Formula & Symmetry & Functional & Result \\
\hline
Hf2TaAlB8 (hafnium tantalum aluminum boride) & P6/mmm, hexagonal & r²SCAN & main component Vzz of the EFG tensor at Hf 11.8 ×10²¹ V/m²; EFG asymmetry parameter η at the Hf site 0.00; size of the Hf NMR quadrupolar coupling CQ 963 MHz; highest-frequency Hf NQR line 206 MHz; main component Vzz of the EFG tensor at Ta 4.62 ×10²¹ V/m²; EFG asymmetry parameter η at the Ta site 0.00 \\
chalcopyrite MgSiAs2 & - & r²SCAN & main component Vzz of the EFG tensor at As -17.5 ×10²¹ V/m²; EFG asymmetry parameter η at the As site 0.84; size of the As NMR quadrupolar coupling CQ 132 MHz; highest-frequency As NQR line 73.1 MHz \\
Ca-Au-Al compound Ca2Au2Al3 & C2/m, monoclinic & r²SCAN & main component Vzz of the EFG tensor at Ca -2.20 ×10²¹ V/m²; EFG asymmetry parameter η at the Ca site 0.68; size of the Ca NMR quadrupolar coupling CQ 2.17 MHz; highest-frequency Ca NQR line 0.443 MHz \\
CrSn2Se4 & Pbam & r²SCAN & main component Vzz of the EFG tensor at Cr 0.96 ×10²¹ V/m²; EFG asymmetry parameter η at the Cr site 0.68; size of the Cr NMR quadrupolar coupling CQ 3.50 MHz; highest-frequency Cr NQR line 1.88 MHz; main component Vzz of the EFG tensor at Sn -6.71 ×10²¹ V/m²; EFG asymmetry parameter η at the Sn site 0.17 \\
Ba2SrGe6 (barium strontium germanide) & Immm, orthorhombic & r²SCAN & main component Vzz of the EFG tensor at Ba -6.33 ×10²¹ V/m²; EFG asymmetry parameter η at the Ba site 0.32; size of the Ba NMR quadrupolar coupling CQ 36.1 MHz; highest-frequency Ba NQR line 18.4 MHz; main component Vzz of the EFG tensor at Sr -0.89 ×10²¹ V/m²; EFG asymmetry parameter η at the Sr site 0.23 \\
Ba-Ni-Ag-Au compound Ba8NiAgAu2 & P2/m, monoclinic & r²SCAN & main component Vzz of the EFG tensor at Ni -0.76 ×10²¹ V/m²; EFG asymmetry parameter η at the Ni site 0.07; size of the Ni NMR quadrupolar coupling CQ 2.99 MHz; highest-frequency Ni NQR line 1.50 MHz; main component Vzz of the EFG tensor at Ag 2.22 ×10²¹ V/m²; EFG asymmetry parameter η at the Ag site 0.27 \\
Ca-Mg-Au-Al compound Ca2MgAu2Al3 & Cm, monoclinic & r²SCAN & main component Vzz of the EFG tensor at Mg 0.96 ×10²¹ V/m²; EFG asymmetry parameter η at the Mg site 0.96; size of the Mg NMR quadrupolar coupling CQ 4.64 MHz; highest-frequency Mg NQR line 1.23 MHz \\
Zr2TiAgC (zirconium titanium silver carbide) & P4/mmm, tetragonal & r²SCAN & main component Vzz of the EFG tensor at Zr -20.8 ×10²¹ V/m²; EFG asymmetry parameter η at the Zr site 0.09; size of the Zr NMR quadrupolar coupling CQ 88.6 MHz; highest-frequency Zr NQR line 26.5 MHz; main component Vzz of the EFG tensor at Ti -14.0 ×10²¹ V/m²; EFG asymmetry parameter η at the Ti site 0.00 \\
BiCu2O2(PO4) & Pnma & r2SCAN+U & main component Vzz of the EFG tensor at Bi -48.9 ×10²¹ V/m²; EFG asymmetry parameter η at the Bi site 0.17; size of the Bi NMR quadrupolar coupling CQ 499 MHz; highest-frequency Bi NQR line 82.9 MHz; main component Vzz of the EFG tensor at P -2.48 ×10²¹ V/m²; EFG asymmetry parameter η at the P site 0.43 \\
SrNb8O14 & Pbam & r²SCAN & main component Vzz of the EFG tensor at Sr -4.51 ×10²¹ V/m²; EFG asymmetry parameter η at the Sr site 0.28; size of the Sr NMR quadrupolar coupling CQ 33.3 MHz; highest-frequency Sr NQR line 5.51 MHz \\
RbPtNpS3 (rubidium platinum neptunium sulfide) & Cmcm, orthorhombic & r2SCAN+rVV10 & main component Vzz of the EFG tensor at Rb 3.45 ×10²¹ V/m²; EFG asymmetry parameter η at the Rb site 0.14; size of the Rb NMR quadrupolar coupling CQ 11.1 MHz; highest-frequency Rb NQR line 5.58 MHz \\
NaSrP3O9 & P-1, triclinic & r²SCAN & main component Vzz of the EFG tensor at Na 1.05 ×10²¹ V/m²; EFG asymmetry parameter η at the Na site 0.79; size of the Na NMR quadrupolar coupling CQ 2.65 MHz; highest-frequency Na NQR line 1.46 MHz; main component Vzz of the EFG tensor at Sr 5.83 ×10²¹ V/m²; EFG asymmetry parameter η at the Sr site 0.32 \\
Ca2Ni3CuGe4 (calcium nickel copper germanide) & P-4m2, tetragonal & r²SCAN & main component Vzz of the EFG tensor at Ca 0.91 ×10²¹ V/m²; EFG asymmetry parameter η at the Ca site 0.31; size of the Ca NMR quadrupolar coupling CQ 0.899 MHz; highest-frequency Ca NQR line 0.191 MHz; main component Vzz of the EFG tensor at Cu 1.63 ×10²¹ V/m²; EFG asymmetry parameter η at the Cu site 0.00 \\
La-Cu-Au compound La2CuAu & Amm2, orthorhombic & r²SCAN & main component Vzz of the EFG tensor at Cu 3.47 ×10²¹ V/m²; EFG asymmetry parameter η at the Cu site 0.03; size of the Cu NMR quadrupolar coupling CQ 18.5 MHz; highest-frequency Cu NQR line 9.23 MHz \\
Pd-Zn compound Pd13Zn2 & P-1, triclinic & r²SCAN & main component Vzz of the EFG tensor at Zn -1.00 ×10²¹ V/m²; EFG asymmetry parameter η at the Zn site 0.52; size of the Zn NMR quadrupolar coupling CQ 2.95 MHz; highest-frequency Zn NQR line 0.846 MHz \\
La2AlSn8 & P4/mmm & r²SCAN & main component Vzz of the EFG tensor at La 3.63 ×10²¹ V/m²; EFG asymmetry parameter η at the La site 0.00; size of the La NMR quadrupolar coupling CQ 18.1 MHz; highest-frequency La NQR line 3.87 MHz; main component Vzz of the EFG tensor at Al 0.51 ×10²¹ V/m²; EFG asymmetry parameter η at the Al site 0.00 \\